Within rev-vdW-DF2, Al2As3Ga2Sb [P-4m2] is found to have a volume per atom of 25.2 A^3/atom.
δ2-molybdenum mononitride was studied in DFT (PBE), where its electronic density of states near the Fermi level (within about 0.2 eV) equals 0.469 states/eV per atom and its average band velocity magnitude at EF equals 7.046 10⁵ m/s.
sodium lithium arsenide (NaLi5As2) [P3m1] was studied in AM05, where its effective mass of electrons equals 0.33 m_e.
Within DFT (PBE), TiO2(B) [C2/m] (remark: doubtful: it includes the strain energy of another functional's geometry) is found to have an energy difference ΔE with respect to the Pbca phase of -19.67 meV per atom.